monoclinic SnRhNa2O6 [P2_1/c, No. 14] / r2SCAN / largest atom-resolved magnetic moment: 1.15 μB / magnetization: 0.00 T / ferromagnetic stabilization energy relative to the lowest competing magnetic order: -29 meV per magnetic atom
rhombohedral CoFe [R-3m, No. 166] / r2SCAN / largest atom-resolved magnetic moment: 2.99 μB / magnetization: 2.38 T / magnitude of the spin polarisation of the Fermi-level density of states: 57 % / ferromagnetic stabilization energy relative to the lowest competing magnetic order: 225 meV per magnetic atom [lab value: CoFe (bcc, Im-3m): saturation magnetisation 2.45 T (300 K); CoFe (ordered CsCl type, Pm-3m): ordered moment 3.05 μB (for Fe, approximate)]
ScHfMn3Co [Cm] / r2SCAN / largest atom-resolved magnetic moment: 3.02 μB / magnetization: 0.32 T / magnitude of the spin polarisation of the Fermi-level density of states: 7 %
hexagonal Mn2TaTiGe2 [P-62m, No. 189] / r2SCAN / largest atom-resolved magnetic moment: 3.27 μB / magnetization: 0.71 T / magnitude of the spin polarisation of the Fermi-level density of states: 15 % / ferromagnetic stabilization energy relative to the lowest competing magnetic order: 6 meV per magnetic atom